DFT results

Zr6PtGe2 (space group P31m), neutral Pt-on-Ge antisite, 27-atom cell, from the pure elements / PET-OMat-S (machine-learned potential) / energy of formation 0.43 eV
CaO2 (space group Immm) / AFQMC / cohesive energy (E_coh) 4.588 eV atom⁻¹
Cd7HgS6Te2 (space group P3m1), Cl substituting for S (site 1 of 6), 1 in 18 / HSE06 (remark: doubtful: it includes the strain energy of another functional's geometry) / energy of substitution 0.59 eV
ruthenium diboride, slab cut parallel to the (110) plane, ~7 Å thick / vdW-DF-C09 / density of states within about 0.2 eV of the Fermi energy 0.349 states/eV per atom